Computed values

rubidium chloride RbCl3 (space group Pa-3) | G0W0@r²SCAN (with r²SCAN's spin-orbit coupling added) | calculated min. direct gap (G0W0, incl. SOC): 5.88 eV | calculated G0W0+SOC direct–fundamental gap difference: 0.05 eV